encounter complex in the gas-phase protolytic reaction of InF$_3$ with CH$_3$SH yielding In(CH$_3$S)F$_2$ and HF, S = 0 by PBE0-D3(BJ)//ωB97X-D3(BJ) (remark: not checked against measurements) -> enthalpy at 298 K relative to the separated reactants -105.6 kJ/mol
CdSe [F-43m], in tension along [100], other stresses relaxed by r2SCAN meta-GGA -> transverse strain (along [010], at 1% tensile strain) -0.4 %, transverse strain (along [010], at 2.5% tensile strain) -1.1 %, transverse strain (along [010], at 5% tensile strain) -2.1 %, transverse strain (along [010], at 7.5% tensile strain) -3.0 %, transverse strain (along [010], at 10% tensile strain) -4.0 %, transverse strain (along [010], at 12.5% tensile strain) -4.9 %
a-InGaZnO$_4$ (cooling rate 270 K/ps), Zn atom (bonded to 4 O; 3.36 Å from the defect) at an O vacancy (charge +2; the missing O was bonded to 1 In, 1 Ga and 1 Zn; nearest metals Zn at 1.9 Å, In at 2.2 Å, Zn at 2.5 Å, Ga at 3.1 Å and Zn at 3.4 Å) by LAK on r2SCAN geometries (remark: such values missed their lab check; a learned potential made the glass; includes a lasting rearrangement of the glass) -> quadrupole coupling C_Q of ⁶⁷Zn 28.4 MHz
aqueous reaction Ti(OSiH$_3$)$_2$(OH)-OSiH$_3$ + HF (Ti–O cleavage, Ti silicate cluster model), 1 M etchant, 3 more waters treated explicitly, bond from the metal to the incoming group forms first by ωB97M-V/SMD//B3LYP-D4 (remark: this method missed its lab check; includes the metal's uptake of water; the metal may hold too few waters; forms with a further bridge, which can be much lower, were left out) -> Gibbs energy of the reactant complex relative to the separated reactants (25 °C) 4.4 kJ/mol, Gibbs energy of the first transition state relative to the separated reactants (Ti-F forms and H transfer, 25 °C) 31.8 kJ/mol, Gibbs energy of the first intermediate relative to the separated reactants (with the bond whole and a new group other than water on the metal, 25 °C) -33.3 kJ/mol, Gibbs energy of the second transition state relative to the separated reactants (H transfer, 25 °C) 15.0 kJ/mol, Gibbs energy of the second intermediate relative to the separated reactants (with the bond whole and a new group other than water on the metal, 25 °C) -8.2 kJ/mol, Gibbs energy of the third transition state relative to the separated reactants (Ti-O breaks, 25 °C) 18.5 kJ/mol
isolated Ru adatom at the A-type step (square microfacet) of Re(0001) by transition-state theory on RPBE with r2SCAN+rVV10's prefactor (remark: the same calculation in r2SCAN+rVV10 missed its lab check on barriers) -> rate per path of hopping on the terrace (25 °C) 690 s⁻¹, rate per path of hopping on the terrace (100 °C) 64000 s⁻¹, rate per path of hopping on the terrace (250 °C) 1.1e+07 s⁻¹, rate per path of hopping on the terrace (400 °C) 2e+08 s⁻¹
diffusion of the pair of substitutional S and a vacancy on Ni sites along the Σ5 (310)[001] symmetric tilt grain boundary in fluorite NiSi2 by r2SCAN meta-GGA (remark: not checked against measurements; a path might leave an antisite behind; the defect's lowest form includes an antisite, and might come apart; a lower path may exist) -> migration barrier in the easiest direction minus the bulk's 0.36 eV, migration barrier in the easiest direction minus the bulk's, plus the segregation energy -2.63 eV
α-cristobalite SiO$_2$(101) surface with 4.9 single silanols/nm², etch step (*CH2)SiF2(CH3) + HF(g) + NH3(g) → *CH3 + NH3(g) + SiF3(CH3)(g) (HF breaking the last Si-C back bond, with NH3 as the proton's relay), 1.63 nm² slab model by r2SCAN+rVV10 (remark: a proton is already shared or passed in the adsorbed state) -> zero-point correction to the co-adsorption energy of both molecules before reaction 0.23 eV
amorphous Ga-Zn oxide (Ga:Zn = 1:5), Zn atom (bonded to 5 O; to 4 O without the defect; 3.83 Å from the defect) at an O vacancy (charge +2; the missing O was bonded to 4 Zn; nearest metals Zn at 1.6 Å, Zn at 1.9 Å, Zn at 2.2 Å, Zn at 2.5 Å and Zn at 3.1 Å) by r2SCAN meta-GGA (remark: such values missed their lab check; a learned potential made the glass; includes a lasting rearrangement of the glass; the sign means little, as η is near 1) -> quadrupole coupling C_Q of ⁶⁷Zn -16.2 MHz, field-gradient asymmetry η 0.97
silicon dangling bond back-bonded to three silicon atoms near the interface of HfSiO$_4$ with Si(001), 0.6 Å into the Si from interface 1, the upper (001) face of Si against HfSiO4, total charge 0, reaction: Si• + H2S → Si-SH + H by r2SCAN meta-GGA (remark: one path at one site in one model; a route with other bond changes is lower; the released atom ends up bonded, not free; an end point may not be fully relaxed; more than one step, with one saddle converged; the path dips below its start; only H's modes are counted; not checked against measurements) -> zero-point correction to the forward barrier (with hydrogen) -0.192 eV, zero-point correction to the forward barrier (with deuterium) -0.136 eV, zero-point correction to the reverse barrier (with hydrogen) -0.100 eV, zero-point correction to the reverse barrier (with deuterium) -0.071 eV, zero-point correction to the reaction energy (with hydrogen) -0.092 eV, zero-point correction to the reaction energy (with deuterium) -0.065 eV
3C-CSi, manganese atom occupying a silicon lattice site, 3C polytype, charge -2, spin 5/2, about Td symmetry, nucleus: C with 3 Si at 1.82 Å and 1 Mn at 2.06 Å, 2.06 Å from the atom with the most spin, mean of 4 alike by r2SCAN on HSE06 geometries (remark: in a test radical the isotropic part was over 25% off the all-electron value) -> isotropic ¹³C hyperfine coupling a -5.25 MHz, axial ¹³C hyperfine coupling b (A∥ = a + 2b) 1.13 MHz
MoSi$_2$(110) surface step SiBr$_3$(a) → SiBr$_2$(a) + Br(a) (tetragonal phase, Mo/Si-terminated) by optB88-vdW//rev-vdW-DF2 (remark: the same calculation in rev-vdW-DF2 missed its lab check) -> activation barrier from the adsorbed reactant 0.10 eV
a-In–Ga–Zn–O with cation ratio In:Ga:Zn = 1:3:6, Zn atom (bonded to 4 O; 3.51 Å from the defect) at an O vacancy with one H 2.3 Å away (charge -1; as H on metal; the missing O was bonded to 1 Ga and 3 Zn; the metals nearest to the vacant site are Ga at 1.5 Å, Zn at 1.7 Å, Zn at 1.7 Å, Zn at 2.6 Å and In at 3.4 Å) by r2SCAN meta-GGA (remark: such values missed their lab check; a learned potential made the glass; metals trap two of the electrons, and in HSE06 such forms are almost never as stable as charge +1) -> quadrupole coupling C_Q of ⁶⁷Zn 23.1 MHz, field-gradient asymmetry η 0.23